Computed values

When the (001) surface of orthorhombic InS (space group Pnnm) (7.9 Å film) is calculated with GGA-PBEsol, the ⟨d_NN⟩ is 2.530 Å, the slab thickness between the outermost nuclei is 8.827 Å and the separation of the closest pair of atoms is 2.527 Å.
When ordered Ga0.5Al0.5N(11-20) surface (space group No. 156) (7.9 Å thick layer) is calculated with HSE06@PBE, the electron affinity χ is 3.29 eV.
When the (100) surface of SnSi2Ge3 (space group I-4m2) (6.1 Å film, hydrogen-capped) is calculated with PET-OMAD-S (machine-learned potential), the γ (relative to bulk and molecular H2) is 0.261 J/m².
When a neutral Pb self-interstitial (Pb_i) in ordered PbS0.5Se0.5 (space group No. 166) (28 atoms per supercell) is calculated with r²SCAN, the maximum host-atom displacement is 1.332 Å.
When an atomically thin sheet of TiSnTeSSe2 is calculated with GGA-PBE, the ⟨d_NN⟩ is 2.572 Å, the z_max − z_min of the atomic positions is 3.671 Å, the cell length a is 7.474 Å, the lattice constant b is 7.618 Å, the average nearest-neighbor distance around S (CN = 2) is 2.447 Å and the average nearest-neighbor distance around Te (CN = 2) is 2.872 Å.
When an atomically thin sheet of epsilon-GaTe (3 ML) is calculated with PBE+D3(BJ), the ⟨d_NN⟩ is 2.564 Å, the z_max − z_min of the atomic positions is 21.61 Å and the average layer-to-layer distance is 8.297 Å.
When neutral F at an interstitial site (F_i) in Cu2O (space group No. 224) (24-atom simulation cell, O-rich chemical potentials) is calculated with SevenNet-l3i5 (machine-learned potential), the formation energy is -1.74 eV.
We ran GGA-PBE on substitutional Ge on the Bi site (GeBi) (site 2 of 3) in Bi7Sb (space group No. 160) (14.3% Ge-doped) and found that its cell length a is 8.938 Å, its unit-cell edge length c is 11.72 Å, its mean dopant-site bond length (CN = 3) is 2.901 Å and its relative variation of the volume per atom is -7.115 %.